DFT results

Compound, Symmetry, System, Theory, Result
Nb2MoO8, P1, +0.8% biaxial strain in the (001) plane, r²SCAN, longest O–neighbour distance in the first coordination sphere 2.165 Å; lattice strain Δd/d0 of the (001) planes -0.561 %
AgTeO, P1, -, GGA-PBEsol, longest O–neighbour distance in the first coordination sphere 1.911 Å